Compound; Space group; Case; Method; Remark; Formation energy [eV per atom]; measured
trigonal W3Ta3C2N; P3; -; r2SCAN; -; -0.45; -
orthorhombic ordered GaP0.75Sb0.25; Amm2; -; r2SCAN; -; -0.38; -
monoclinic Ni2BaGeAs; C2/m; C2/m-type order, 56% pairs of dissimilar atoms; LAK; doubtful: it includes the strain energy of another functional's geometry; -0.48; -
monoclinic NbScBa4Se8; C2/m; -; PBE; -; -1.62; -
Ru4Rh2CoIrAl8; Cmmm; -; PBEsol; -; -0.81; -
orthorhombic ordered Sn0.25Ge0.75Te; Cmmm; -; PBE; -; -0.12; -
trigonal AuIrRb4C4; P-3m1; -; PBEsol; doubtful: it includes the strain energy of another functional's geometry; 0.21; -
tetragonal PbHfSr2O6; I4/m; -; PBE; doubtful: it includes the strain energy of another functional's geometry; -2.51; -
B20 manganese silicide; P2_13; -; r2SCAN; doubtful: it includes the strain energy of another functional's geometry; -0.32; formation enthalpy = -60 kJ/mol
Sn2Sb2Te5; P-1; P-1 order with 39% unlike pairs; PBEsol; -; -0.15; -
trigonal TaSi3C4; P3m1; -; revTPSS; doubtful: it includes the strain energy of another functional's geometry; -0.19; -
monoclinic TiZr2HfN4; C2/m; -; rev-vdW-DF2; doubtful: it includes the strain energy of another functional's geometry; -1.93; -